DFT (r2SCAN) run on pyrochlore Y2Hf2O7, (110) face, a half layer of O termination above a half layer of YHf, a half layer of O and YHfO3 finished: surface energy per unit area = 1.2 J/m^2
DFT (r2SCAN) run on tetragonal CaNi2As2 in I4/mmm, (001) face, a half layer of Ca termination above As finished: surface energy per unit area = 0.9 J/m^2
r2SCAN+rVV10 run on hexagonal Ba3MoN3 in P6_3/m, (10-10) face, Ba termination above N finished: surface energy per unit area = 0.7 J/m^2
DFT (r2SCAN) run on trigonal MnFeGe in P-3m1, (10-10) face, FeGe termination above 2 Mn finished: surface energy per unit area = 1.6 J/m^2
r2SCAN+rVV10 run on minyulite (KAl2(PO4)2(OH)·4H2O), (100) face, H termination above O finished: surface energy per unit area = 0.7 J/m^2
DFT (r2SCAN) run on Ni20AlB14 in Fm-3m, (100) surface, ending in B over 4 B finished: surface energy per unit area = 2.0 J/m^2
DFT (r2SCAN) run on DyMoO4Cl in C2/m, (100) surface, ending in O over Cl and Mo finished: surface energy per unit area = 0.5 J/m^2
DFT (r2SCAN) run on orthorhombic KPO2F2 in Pnma, (100) face, a half layer of F termination above K finished: surface energy per unit area = 0.2 J/m^2
DFT (r2SCAN) run on Sr2GeO4 in P21/c, (011) surface, ending in O over O, O and Ge finished: surface energy per unit area = 0.9 J/m^2
DFT (r2SCAN) run on tetragonal CaNiZnSi2 in I-4m2, (001) face, a half layer of Ca termination above Si finished: surface energy per unit area = 1.6 J/m^2
DFT (r2SCAN) run on tetragonal SrCu2As2 in I4/mmm, (103) face, Cu termination above As finished: surface energy per unit area = 0.4 J/m^2
DFT (r2SCAN) run on triclinic Ge2O3F2 in P-1, (110) face, a half layer of F termination above GeF finished: surface energy per unit area = 0.6 J/m^2
r2SCAN+rVV10 run on tetragonal SrBiS2F in P4/nmm, (100) face, SrBiS2F termination above SrBiS2F finished: surface energy per unit area = 0.7 J/m^2
DFT (r2SCAN) run on Ni3Sn4 in C2/m, (100) surface, ending in half a plane of Ni over Sn finished: surface energy per unit area = 1.1 J/m^2
DFT (r2SCAN) run on orthorhombic ordered TiGe1.5Si0.5 in Pmma, (001) face, Ge termination above Ti, pattern: 2 of 2 that end so finished: surface energy per unit area = 1.2 J/m^2
DFT (r2SCAN) run on monoclinic SrSiN2 in P2_1/c, (110) face, N termination above Si, N and Sr finished: surface energy per unit area = 1.2 J/m^2
r2SCAN+rVV10 run on AgSbTe2 in R-3m, (0001) surface, ending in half a plane of Ag over Te finished: surface energy per unit area = 0.5 J/m^2
r2SCAN+rVV10 run on triclinic CaBi2F12 in P-1, (001) face, F termination above F and BiF finished: surface energy per unit area = 0.2 J/m^2
DFT (r2SCAN) run on double perovskite Sr2DyRuO6, (10-1) face, O termination above O and O finished: surface energy per unit area = 1.3 J/m^2
DFT (r2SCAN) run on B2 ScPt, (100) face, a half layer of Pt termination above Sc finished: surface energy per unit area = 1.7 J/m^2
DFT (r2SCAN) run on La4Ge3S12 in R3c, (11-20) surface, ending in S (out of LaS2) over LaS (out of LaS2) and GeS finished: surface energy per unit area = 0.5 J/m^2
DFT (r2SCAN) run on orthorhombic AgAu3Zn2 in Cmmm, (100) face, AgAu3Zn2 termination above AgAu3Zn2 finished: surface energy per unit area = 0.9 J/m^2
r2SCAN+rVV10 run on rhombohedral TiS2 in R-3m, (0001) face, S termination above Ti finished: surface energy per unit area = 0.1 J/m^2
DFT (r2SCAN) run on orthorhombic MgSe2 in Pnnm, (001) face, MgSe2 termination above MgSe2 finished: surface energy per unit area = 0.6 J/m^2
DFT (r2SCAN) run on trigonal CaIr2P2 in P3_221, (10-11) face, a half layer of Ir termination above P finished: surface energy per unit area = 1.4 J/m^2
r2SCAN+rVV10 run on tetragonal PbSnTe2 in P4/mmm, (100) face, a half layer of PbTe termination above SnTe finished: surface energy per unit area = 0.4 J/m^2
DFT (r2SCAN) run on tetragonal BiFeO4 in I4_1md, (100) face, O termination above BiFeO2 finished: surface energy per unit area = 0.6 J/m^2
r2SCAN+rVV10 run on hexagonal ZnTe in P6_422, (10-11) face, a half layer of Zn termination above Zn and Te finished: surface energy per unit area = 0.5 J/m^2 [experiment: ZnTe (F-43m): surface energy 0.56 J/m² ((110) face, fracture energy, fracture experiments)]
DFT (r2SCAN) run on orthorhombic SrRh2Ga2 in Fddd, (111) face, Sr termination above Ga finished: surface energy per unit area = 1.1 J/m^2
r2SCAN+rVV10 run on GeO in Pca21, (010) surface, ending in Ge over O finished: surface energy per unit area = 0.2 J/m^2
r2SCAN+U run on monoclinic CaCo3(P2O7)2 in P2_1/c, (10-1) face, a half layer of O termination above Co, O (out of PO), O, P (out of PO), a half layer of O and O finished: surface energy per unit area = 0.9 J/m^2
DFT (r2SCAN) run on tetragonal CdZnGe2P4 in I-4, (100) face, 2 P termination above CdZnGe2 finished: surface energy per unit area = 0.8 J/m^2